{"formula": "orthorhombic La2 Rh1 Sn4(110) surface", "sg": "Amm2", "case": "8.1 Å thick film", "xc": "optB88-vdW", "remark": "doubtful: it includes the strain energy of another functional's geometry", "surface energy [J/m2]": 0.98}
{"formula": "TiTaCo2", "sg": "P4/mmm", "case": "(110) surface, 4.0 Å film", "xc": "r²SCAN", "surface energy [J/m2]": 2.30}
{"formula": "orthorhombic Ge1 Pt1 Sc1(001) surface", "sg": "Pnma", "case": "3.7 Å thick film", "xc": "HSE03", "remark": "doubtful: it includes the strain energy of another functional's geometry", "surface energy [J/m2]": 1.64}
{"formula": "tetragonal Sb2 Ti5 Zn1(101) surface", "sg": "I4/mcm", "case": "9.2 Å thick film", "xc": "r²SCAN", "surface energy [J/m2]": 1.62}
{"formula": "FeRhPd", "sg": "P4/nmm", "case": "(110) surface, 3.8 Å film", "xc": "HSE12", "remark": "doubtful: it includes the strain energy of another functional's geometry", "surface energy [J/m2]": 1.73}
{"formula": "Sr2Au2PAs", "sg": "P-6m2", "case": "(11-20) surface, 6.6 Å film", "xc": "r²SCAN", "surface energy [J/m2]": 0.87}
{"formula": "tetragonal Pt4 Sc5 Zn1(101) surface", "sg": "P4/mmm", "case": "13.0 Å thick film", "xc": "HSE06", "remark": "doubtful: it includes the strain energy of another functional's geometry", "surface energy [J/m2]": 1.84}
{"formula": "cubic In1 Y2 Zn1(110) surface", "sg": "Fm-3m", "case": "12.8 Å thick film", "xc": "TM", "remark": "doubtful: it includes the strain energy of another functional's geometry", "surface energy [J/m2]": 1.28}
{"formula": "ScNbO4", "sg": "C2/c", "case": "(010) surface, 5.2 Å film", "xc": "WC", "remark": "doubtful: it includes the strain energy of another functional's geometry", "surface energy [J/m2]": 1.14}
{"formula": "Au6Ag2In", "sg": "C2/m", "case": "(010) surface, 8.3 Å film", "xc": "PET-OMAD-S (machine-learned potential)", "surface energy [J/m2]": 1.10}
{"formula": "Mg2GeSiN4", "sg": "Pmn21", "case": "(010) surface, 11.4 Å film", "xc": "PBEsol+D3(BJ)", "remark": "doubtful: it includes the strain energy of another functional's geometry", "surface energy [J/m2]": 1.98}
{"formula": "Ag5Sn", "sg": "C2/m", "case": "(100) surface, 9.5 Å film", "xc": "HISS", "remark": "doubtful: it includes the strain energy of another functional's geometry", "surface energy [J/m2]": 0.72}
{"formula": "monoclinic Bi1 Ca2 Pd2(010) surface", "sg": "C2/c", "case": "11.3 Å thick film", "xc": "vdW-DF", "remark": "doubtful: it includes the strain energy of another functional's geometry", "surface energy [J/m2]": 0.74}
{"formula": "tetragonal Au4 In1(100) surface", "sg": "I4/m", "case": "6.6 Å thick film", "xc": "PET-OMat-S (machine-learned potential)", "surface energy [J/m2]": 0.71}
{"formula": "monoclinic Cu1 In1 Y4(010) surface", "sg": "P21/m", "case": "7.0 Å thick film", "xc": "r²SCAN", "surface energy [J/m2]": 1.09}
{"formula": "monoclinic Ag2 Au3 In2(001) surface", "sg": "C2/m", "case": "13.2 Å thick film", "xc": "r²SCAN", "remark": "doubtful: it includes the strain energy of another functional's geometry", "surface energy [J/m2]": 0.77}
{"formula": "tetragonal Pb3 S4 Se1 Sn2(100) surface", "sg": "I4mm", "case": "4.2 Å thick film", "xc": "GGA-PBEsol", "surface energy [J/m2]": 0.24}
{"formula": "trigonal Cu1 Te2 Zn1(11-20) surface", "sg": "P3m1", "case": "6.2 Å thick film", "xc": "GGA-PBEsol", "surface energy [J/m2]": 0.44}
{"formula": "monoclinic Si4 Ta3 Zr2(010) surface", "sg": "P21/c", "case": "10.2 Å thick film", "xc": "MACE-MPA-0 (machine-learned potential)", "surface energy [J/m2]": 2.42}
{"formula": "rhombohedral F6 Mg1 Sn1(11-20) surface", "sg": "R-3", "case": "8.0 Å thick film", "xc": "r²SCAN+SOC", "remark": "doubtful: it includes the strain energy of another functional's geometry", "surface energy [J/m2]": 0.77}
{"formula": "tetragonal Mo1 Si2 W1(110) surface", "sg": "P4mm", "case": "11.2 Å thick film", "xc": "r²SCAN", "surface energy [J/m2]": 2.34}
{"formula": "cubic N1 Sc6 Sn2(111) surface", "sg": "Fm-3m", "case": "5.1 Å thick film", "xc": "r²SCAN", "surface energy [J/m2]": 1.18}
{"formula": "orthorhombic Al3 As2 P1(010) surface", "sg": "Imm2", "case": "17.9 Å thick film", "xc": "WC", "surface energy [J/m2]": 0.86}
{"formula": "HgPb2Br4", "sg": "C2/m", "case": "(110) surface, 12.7 Å film", "xc": "GGA-PBEsol", "surface energy [J/m2]": 0.16}
{"formula": "cubic P1 Pd2(311) surface", "sg": "Fm-3m", "case": "8.5 Å thick film", "xc": "r²SCAN", "surface energy [J/m2]": 1.18}
{"formula": "tetragonal Ir1 Pd8(001) surface", "sg": "I4/mmm", "case": "3.9 Å thick film", "xc": "r²SCAN", "surface energy [J/m2]": 1.78}
{"formula": "orthorhombic Au3 In5 Sb1(010) surface", "sg": "Imm2", "case": "13.9 Å thick film", "xc": "LDA", "remark": "doubtful: it includes the strain energy of another functional's geometry", "surface energy [J/m2]": 0.89}
{"formula": "rhombohedral Mg1 Pd4 Sn2 Sr1(11-20) surface", "sg": "R-3m", "case": "4.5 Å thick film", "xc": "GGA-PBEsol", "surface energy [J/m2]": 1.00}
{"formula": "trigonal Ni5 Pd1(11-20) surface", "sg": "P-3m1", "case": "7.6 Å thick film", "xc": "MEAM (force field)", "surface energy [J/m2]": 1.84}
{"formula": "TiTaZnC", "sg": "R3m", "case": "(11-20) surface, 9.2 Å film", "xc": "SevenNet-0 (machine-learned potential)", "surface energy [J/m2]": 2.10}
{"formula": "BeHgS2", "sg": "Pna21", "case": "(100) surface, 9.6 Å film", "xc": "MACE-MPA-0 (machine-learned potential)", "surface energy [J/m2]": 0.26}
{"formula": "trigonal Mg2 Pb1 S3(11-20) surface", "sg": "P-3m1", "case": "5.7 Å thick film", "xc": "WC", "remark": "doubtful: it includes the strain energy of another functional's geometry", "surface energy [J/m2]": 0.97}